First-principles data

Crystal & Space group & System & Theory & Remark & Hole mass (harmonic mean over directions) [m_e] \\
\hline
ZrSnGeSi$_3$N$_8$ & R3m, rhombohedral & - & r2SCAN meta-GGA & - & 0.507 \\
CuAlSi$_2$O$_6$ & C2/c, monoclinic & - & DFT (PBE) & - & 5.630 \\
Mg$_2$SnGeO$_4$ & Cm, monoclinic & - & rev-vdW-DF2 & doubtful & 1.274 \\
CsCu$_3$S$_2$ & P$\bar{3}$m1, trigonal & uniaxially strained by -4.5% along [1$\bar{1}$00], zero transverse strain & r²SCAN+D3(BJ) & - & 0.651 \\
cubic KCdF$_3$ & Pm$\bar{3}$m, cubic & - & MS2 & doubtful & 0.978 \\
AlNbO$_4$ & P$\bar{4}$m2, tetragonal & - & optB86b-vdW & doubtful & 1.072 \\
YTaO4 & P-4m2 & - & DFT (PBEsol) & - & 1.335 \\
WMo$_3$S$_8$ & Pmm2, orthorhombic & (010) biaxial strain, ε = +3% & rSCAN & - & 0.633 \\